Calculated properties

DFT-r2SCAN run on LiMgH3 (R-3) finished: shear elastic modulus = 29 GPa, tensile modulus = 70 GPa
DFT-r2SCAN run on MnSc4 (No. 87), spin-unpolarized finished: cell volume per atom = 21.3 Å3/atom